Simulation summary

| Crystal | Symmetry | Functional | Result |
|---|---|---|---|
| TiGeO4 | No. 65 | DFT (LDA) | calculated band gap 1.21 eV |
| TiZrO4 | No. 12 | DFT-PBEsol | volume 12.9 Å³/atom |